Calculated properties

- Ba2Pd3AuIn4 (C222), Sr on the Ba site, substituted fraction x = 1/6: GGA-PBEsol density of electronic states g(E) within roughly 0.4 eV on either side of the Fermi level 0.562 states/eV per atom
- CoPSe (P21/c), (100) surface, 11.1 Å film: HSE computed bandgap 0.99 eV
- Fe2CoNi3(100) surface (Cmmm), 3.5 Å thick film: GGA-PBEsol density of electronic states g(E) within roughly 0.2 eV on either side of the Fermi level 1.050 states/eV per atom, spin polarization around the Fermi energy -57.22 %, highest spin moment of any atom 2.884 Bohr magnetons
- Hf3Zr4TaN8 (R-3m): SG4 density of electronic states g(E) within roughly 0.4 eV on either side of the Fermi level 0.317 states/eV per atom
- CaNb6Sn6 (P6/mmm), Al on the Sn site (site 2 of 3), substituted fraction x = 1/18: rev-vdW-DF2 density of electronic states g(E) within roughly 0.4 eV on either side of the Fermi level 0.559 states/eV per atom
- TiNbC (R3m), Si on the C site (site 2 of 2), substituted fraction x = 1/8: r2SCAN+SOC density of electronic states g(E) within roughly 0.4 eV on either side of the Fermi level 0.613 states/eV per atom
- TaS2 (R-3m): LDA density of electronic states g(E) within roughly 0.4 eV on either side of the Fermi level 0.474 states/eV per atom
- VMoGe4 (Cmme): LDA density of electronic states g(E) within roughly 0.4 eV on either side of the Fermi level 0.358 states/eV per atom
- Bi2Ge3O9 (P6_3/m), Sc on the Bi site, substituted fraction x = 1/4: r²SCAN substitution energy -4.99 eV
- Na3WO4Cl (P4/nmm), S on the O site, substituted fraction x = 1/16: GGA-PBEsol (remark: doubtful: the cell isn't fully relaxed) substitution energy 2.75 eV
- Ti6NO2 (P-31m), (11-20) surface, 5.1 Å film: r²SCAN γ_surf 2.72 J/m2
- Li2CaY3S6 (C2/m): r²SCAN average volume per atom 21.0 Å^3/atom
- ordered W0.8Mo0.2 (I4/m), Pb on the Mo site, substituted fraction x = 1/5: r2SCAN+rVV10 substitution energy 3.28 eV
- Pd5Au2Cu (Pbam), neutral Pd vacancy defect (site 3 of 3), supercell of 32 atoms: r2SCAN+SOC density of electronic states g(E) within roughly 0.4 eV on either side of the Fermi level 1.007 states/eV per atom
- BiSbTe2O7 (C2): GGA-PBEsol frequency of the highest optical mode at Γ in the computed cell 687.2 cm-1
- vanadyl phosphate (VPO5) (P4/nmm), two-dimensional (2D) nanosheet, 1 layer thick: r2SCAN+D3(BJ) VBM depth below vacuum 8.05 eV
- MnFe2Al3(101) surface (P4/mmm), 8.1 Å thick film: r²SCAN magnetic moment per atom 0.84 μB per atom
- Mo2Cr(0001) surface (P-3m1), 13.2 Å thick film: r²SCAN γ_surf 3.11 J/m2
- MgLa2SiO6 (I4/m): HSE computed bandgap 4.94 eV
- SrMnTeO6(11-20) surface (P312), 5.1 Å thick film: r2SCAN+rVV10 (remark: doubtful: it includes the strain energy of another functional's geometry) γ_surf 1.35 J/m2
- Ta4InC2As (P-6m2), neutral In vacancy, 32-atom cell, from the pure elements: GGA-PBEsol formation energy 2.26 eV
- Sc2GaAlO6 (R-3): MS0 average volume per atom 10.3 Å^3/atom
- TaRhCoZn (I-4m2), (100) surface, 8.0 Å film: GGA-PBEsol density of electronic states g(E) within roughly 0.2 eV on either side of the Fermi level 0.771 states/eV per atom
- NiAgIn2 (Imm2), (010) surface, 10.8 Å film: r2SCAN+rVV10 density of electronic states g(E) within roughly 0.2 eV on either side of the Fermi level 0.422 states/eV per atom
- Ti2Ir2NiCuGa2 (P-4m2): r2SCAN+SOC density of electronic states g(E) within roughly 0.4 eV on either side of the Fermi level 0.687 states/eV per atom
- trigonal selenium (P3_121), Ge substitutional, 5.56% Ge doping: r²SCAN computed HOMO-LUMO energy gap ΔEHL 0.000 eV
- HfPd5Al (P4/mmm), neutral Al antisite on the Pd site (11-fold site), 56-site supercell, all Δμ = 0 relative to the elemental phases: HSE (remark: doubtful: it includes the strain energy of another functional's geometry) formation energy 0.45 eV
- zinc-blende BeSe (F-43m), Bi substituting for Se, 1 in 27: HSE (remark: doubtful: it includes the strain energy of another functional's geometry) substitution energy 4.56 eV
- Fe3Pt13 (Amm2), neutral Pt vacancy defect (site 1 of 7), supercell of 32 atoms: r²SCAN density of electronic states g(E) within roughly 0.4 eV on either side of the Fermi level 0.841 states/eV per atom, spin polarization around the Fermi energy -21.87 %, net spin magnetic moment per cell 29.02 Bohr magnetons, highest spin moment of any atom 3.413 Bohr magnetons
- MgMoF6 (R-3), In on the Mo site, substituted fraction x = 1/4: GGA-PBEsol unit-cell parameter a 5.587 Å, lattice parameter c 13.71 Å, ⟨d⟩ from the doped site to its 6 NNs 2.069 Å, change in average atomic volume 1.959 %
- ZrSn3Se8 (P2/m), two-dimensional (2D) nanosheet, 1 layer thick: rVV10 formation energy -0.42 eV atom⁻¹
- In2AlP2As (Cm): mBEEF computed max. energy gap near EF 1.445 eV, computed HOMO-LUMO energy gap ΔEHL 1.445 eV